* SrAlPO (P63mc, no. 186): G0W0 with spin-orbit coupling calculated band gap 3.7 eV
* GaAlTe2 (Pna21, no. 33): DFT (r2SCAN) formation energy per atom -0.3 eV per atom
* ThV2O6 (I4/mmm, no. 139): r2SCAN+rVV10 maximum local magnetic moment 0.68 Bohr magnetons, μ_0M_s 0.00 T, ferromagnetic stabilization energy relative to the lowest competing magnetic order -19 meV per magnetic atom
* CeAu2Sn (Fm-3m, no. 225): DFT (r2SCAN) B_0 84 GPa
* LiMo3Se3 (C2/m): DFT (r2SCAN) formation energy per atom -0.7 eV per atom
* CsGa2Cl7 (C2, no. 5): DFT-PBE density 1.89 g/cm^3, formation energy ΔE_cp relative to the most competing phases 4 meV atom⁻¹, atomisation energy per atom 3.00 eV per atom
* EuSi2 (P-3m1, no. 164): DFT (r2SCAN) maximum local magnetic moment 6.75 Bohr magnetons, μ_0M_s 0.00 T, magnitude of the spin polarisation P at the Fermi energy 0.0 %, ferromagnetic stabilization energy relative to the lowest competing magnetic order -20 meV per magnetic atom
* K2CoF6 (Fm-3m): r2SCAN+U density 3.18 g/cm^3, formation energy ΔE_cp relative to the most competing phases -98 meV atom⁻¹